crystal  case  method  remark  result
a-InZnO (In:Zn = 1:5)  Zn atom (bonded to 4 O; 3.07 Å from the defect) at interstitial H (charge -1; as a hydroxyl; nearest metals Zn at 2.3 Å, Zn at 2.3 Å, Zn at 2.6 Å, Zn at 2.7 Å and Zn at 2.9 Å)  HSE06 on r2SCAN geometries  such values missed their lab check; a learned potential made the glass; it may ionize in a larger cell; metals trap two of the electrons, and in HSE06 such forms are almost never as stable as charge +1  ⁶⁷Zn NMR quadrupolar coupling parameter C_Q 21.6 MHz
a-InGaZnO4 at a low density of 5.53 g/cm³  Zn atom (with a share of the trapped electrons; neighbours O at 1.96, 2.09 and 2.34 Å; nearest metal Zn at 2.49 Å; 2.47 Å from the defect) at interstitial H (charge -1; as a hydroxyl; nearest metals Ga at 2.4 Å, Zn at 2.5 Å, Zn at 2.5 Å, Zn at 2.9 Å and Ga at 3.1 Å)  LAK on r2SCAN geometries  such values missed their lab check; a learned potential made the glass; it may ionize in a larger cell; metals trap two of the electrons, and in HSE06 such forms are almost never as stable as charge +1; includes a lasting rearrangement of the glass; the sign means little, as η is near 1  ⁶⁷Zn NMR quadrupolar coupling parameter C_Q 31.2 MHz; EFG asymmetry parameter η 0.99
amorphous In-Ga-Zn oxide (In:Ga:Zn = 3:1:2)  Zn atom (bonded to 4 O at 1.91 to 1.98 Å), defect-free, quenched sample 7  DFT (r2SCAN)  such values missed their lab check; a learned potential made the glass  ⁶⁷Zn NMR quadrupolar coupling parameter C_Q 14.2 MHz; EFG asymmetry parameter η 0.43
amorphous 1:3:2 indium-gallium-zinc oxide  Zn atom (bonded to 5 O at 1.95 to 2.21 Å), sample 2, generated by quenching, no defect introduced  DFT (r2SCAN)  such values missed their lab check; a learned potential made the glass  ⁶⁷Zn NMR quadrupolar coupling parameter C_Q -29.6 MHz; EFG asymmetry parameter η 0.79
amorphous Ga-Zn oxide (Ga:Zn = 5:1)  Zn atom (bonded to 5 O at 1.95 to 2.18 Å), defect-free, quenched sample 1  HSE06 on r2SCAN geometries  such values missed their lab check; a learned potential made the glass  ⁶⁷Zn NMR quadrupolar coupling parameter C_Q 21.4 MHz
amorphous 1:3:6 indium-gallium-zinc oxide  Zn atom (bonded to 3 O; 3.34 Å from the defect) at an O vacancy holding one H (charge -1; as H on metal; the missing O was bonded to 1 Ga and 2 Zn; nearest metals Ga at 1.5 Å, Zn at 1.7 Å, Zn at 1.8 Å, Zn at 2.7 Å and Ga at 3.3 Å)  LAK on r2SCAN geometries  such values missed their lab check; a learned potential made the glass; metals trap two of the electrons, and in HSE06 such forms are almost never as stable as charge +1  ⁶⁷Zn NMR quadrupolar coupling parameter C_Q 57.4 MHz
a-GaZnO (Ga:Zn = 1:5)  Zn atom (bonded to 4 O; 3.13 Å from the defect) at interstitial H (charge -1; as a hydroxyl; nearest metals Zn at 2.3 Å, Zn at 2.4 Å, Ga at 2.5 Å, Zn at 2.5 Å and Zn at 2.6 Å)  DFT (r2SCAN)  such values missed their lab check; a learned potential made the glass; it may ionize in a larger cell; metals trap two of the electrons, and in HSE06 such forms are almost never as stable as charge +1; includes a lasting rearrangement of the glass  ⁶⁷Zn NMR quadrupolar coupling parameter C_Q 18.7 MHz; EFG asymmetry parameter η 0.05
amorphous In-Ga-Zn oxide (In:Ga:Zn = 1:1:2)  Zn atom (bonded to 4 O at 1.93 to 2.11 Å) (the lower in coupling of 2 such), defect-free, quenched sample 2  HSE06 on r2SCAN geometries  such values missed their lab check; a learned potential made the glass  ⁶⁷Zn NMR quadrupolar coupling parameter C_Q -25.7 MHz
amorphous 2:1:3 indium-gallium-zinc oxide  Zn atom (bonded to 4 O; to 5 O without the defect; 2.19 Å from the defect) at an O vacancy (charge +2; the missing O was bonded to 1 In, 1 Ga and 2 Zn; nearest metals Zn at 2.1 Å, Zn at 2.2 Å, In at 2.4 Å, Ga at 2.5 Å and In at 3.0 Å)  HSE06 on r2SCAN geometries  such values missed their lab check; a learned potential made the glass  ⁶⁷Zn NMR quadrupolar coupling parameter C_Q -10.9 MHz
amorphous 2:1:1 indium-gallium-zinc oxide  Zn atom (bonded to 5 O; 3.49 Å from the defect) at an O vacancy (charge 0; the missing O was bonded to 3 In and 1 Zn; nearest metals Zn at 1.7 Å, In at 1.8 Å, In at 2.2 Å, In at 2.6 Å and Zn at 3.5 Å)  LAK on r2SCAN geometries  such values missed their lab check; a learned potential made the glass  ⁶⁷Zn NMR quadrupolar coupling parameter C_Q 9.7 MHz
a-InZnO (In:Zn = 1:1)  Zn atom (bonded to 4 O; 2.24 Å from the defect) at interstitial H (charge +1; as a hydroxyl; nearest metals Zn at 2.2 Å, Zn at 2.4 Å, Zn at 2.5 Å, In at 2.6 Å and In at 2.7 Å)  LAK on r2SCAN geometries  such values missed their lab check; a learned potential made the glass; includes a lasting rearrangement of the glass  ⁶⁷Zn NMR quadrupolar coupling parameter C_Q 18.6 MHz
a-InZnO (In:Zn = 1:3)  Zn atom (bonded to 5 O at 1.94 to 2.15 Å), sample 2, generated by quenching, no defect introduced  DFT (r2SCAN)  such values missed their lab check; a learned potential made the glass  ⁶⁷Zn NMR quadrupolar coupling parameter C_Q -14.3 MHz; EFG asymmetry parameter η 0.71
amorphous In-Ga-Zn oxide (In:Ga:Zn = 1:2:1)  Zn atom (bonded to 4 O; 3.31 Å from the defect) at interstitial H (charge -1; as a hydroxyl; nearest metals Zn at 2.3 Å, Ga at 2.4 Å, Zn at 2.9 Å, In at 2.9 Å and Ga at 3.0 Å)  LAK on r2SCAN geometries  such values missed their lab check; a learned potential made the glass; metals trap two of the electrons, and in HSE06 such forms are almost never as stable as charge +1; includes a lasting rearrangement of the glass  ⁶⁷Zn NMR quadrupolar coupling parameter C_Q 30.6 MHz
a-InZnO (In:Zn = 1:2)  Zn atom (bonded to 4 O; 3.14 Å from the defect) at interstitial H (charge -1; as a hydroxyl; nearest metals Zn at 2.5 Å, Zn at 2.5 Å, Zn at 2.7 Å, In at 2.9 Å and Zn at 3.1 Å)  LAK on r2SCAN geometries  such values missed their lab check; a learned potential made the glass; it may ionize in a larger cell; metals trap two of the electrons, and in HSE06 such forms are almost never as stable as charge +1; includes a lasting rearrangement of the glass  ⁶⁷Zn NMR quadrupolar coupling parameter C_Q 39.5 MHz
amorphous 5:1:3 indium-gallium-zinc oxide  Zn atom (bonded to 4 O; 2.78 Å from the defect) at an O vacancy holding one H (charge -1; as H on metal; the missing O was bonded to 1 Ga and 2 Zn; nearest metals In at 1.6 Å, In at 1.8 Å, Zn at 1.9 Å, Zn at 3.5 Å and In at 3.6 Å)  HSE06 on r2SCAN geometries  such values missed their lab check; a learned potential made the glass; it may ionize in a larger cell; metals trap two of the electrons, and in HSE06 such forms are almost never as stable as charge +1  ⁶⁷Zn NMR quadrupolar coupling parameter C_Q 26.0 MHz
amorphous In-Ga-Zn oxide (In:Ga:Zn = 2:1:2)  Zn atom (bonded to 4 O; 3.51 Å from the defect) at an O vacancy holding one H (charge +1; as H on metal; the missing O was bonded to 1 In, 1 Ga and 1 Zn; nearest metals Ga at 1.6 Å, Zn at 2.0 Å, In at 2.4 Å, Zn at 3.5 Å and Zn at 3.7 Å)  LAK on r2SCAN geometries  such values missed their lab check; a learned potential made the glass; the sign means little, as η is near 1  ⁶⁷Zn NMR quadrupolar coupling parameter C_Q 16.0 MHz
amorphous 4:2:3 indium-gallium-zinc oxide  Zn atom (bonded to 4 O at 1.98 to 2.02 Å), sample 4, generated by quenching, no defect introduced  HSE06 on r2SCAN geometries  such values missed their lab check; a learned potential made the glass  ⁶⁷Zn NMR quadrupolar coupling parameter C_Q 15.8 MHz
amorphous 5:1:6 indium-gallium-zinc oxide  Zn atom (bonded to 4 O; 3.14 Å from the defect) at an O vacancy holding two H (charge 0; as two H on metals; the missing O was bonded to 1 In, 1 Ga and 1 Zn; nearest metals Zn at 1.9 Å, Ga at 1.9 Å, In at 2.3 Å, Zn at 3.4 Å and Zn at 3.5 Å)  LAK on r2SCAN geometries  such values missed their lab check; a learned potential made the glass  ⁶⁷Zn NMR quadrupolar coupling parameter C_Q -17.5 MHz